Simulation summary

Task: estimate the DFT-r2SCAN result for Pt2Ir2Rh (space group C2/m, monoclinic).
Answer: mean atoms-in-molecules (AIM) basin volume for Rh 13.0 Å³, mean atoms-in-molecules (AIM) basin volume for Ir 14.8 Å³ and mean atoms-in-molecules (AIM) basin volume for Pt 15.0 Å³

Task: estimate the DFT-r2SCAN result for elpasolite AlNaK2H6.
Answer: formation energy per atom -0.34 eV atom⁻¹

Q: What does r2SCAN+rVV10 give for InCuBaSe3 (space group Cmcm, orthorhombic)?
A: The mean Bader effective charge QB of Ba is 1.43 e, the mean Bader effective charge QB of Cu is 0.33 e, the mean Bader effective charge QB of In is 1.26 e and the mean Bader effective charge QB of Se is -1.01 e.

Q: What does DFT-r2SCAN give for YAuAl4Ge2 (space group R-3m)?
A: The interband contribution to ε2 at 3 eV is 16 and the interband contribution to ε2 at 5 eV is 10.

Q: What does DFT-r2SCAN give for InCu2Sr (space group R-3m, rhombohedral)?
A: The 11 component of the elastic stiffness tensor in Voigt notation is 124 GPa, the 12 component of the elastic stiffness tensor in Voigt notation is 58.5 GPa, the 13 component of the elastic stiffness tensor in Voigt notation is 16.5 GPa, the 33 component of the elastic stiffness tensor in Voigt notation is 72.8 GPa, the 44 component of the elastic stiffness tensor in Voigt notation is 12.8 GPa and the 14 component of the elastic stiffness tensor in Voigt notation is -0.2 GPa.

Task: estimate the DFT-r2SCAN result for Mg6Zn2Al (space group Immm).
Answer: interband contribution to ε2 at 0.5 eV 141, interband contribution to ε2 at 0.75 eV 99, interband contribution to ε2 at 1 eV 73, interband contribution to ε2 at 1.25 eV 52, interband contribution to ε2 at 1.5 eV 41 and interband contribution to ε2 at 2 eV 18

Task: estimate the DFT-r2SCAN result for Nb4PdS8 (space group P6_3/mmc, hexagonal).
Answer: shortest Nb–S bond length 2.46 Å and shortest Pd–S bond length 2.50 Å

Task: estimate the r2SCAN shifted to the HSE06 gap result for Sm4N2S3 (space group C2/m, monoclinic).
Answer: static index of refraction (electronic only) 2.43, high-frequency dielectric constant ε∞ 5.92, real part of the complex refractive index at 589 nm 2.59, long-wavelength birefringence 0.045, refractive-index anisotropy at 589 nm 0.050 and direct absorption onset at α = 1 μm⁻¹ 3.04 eV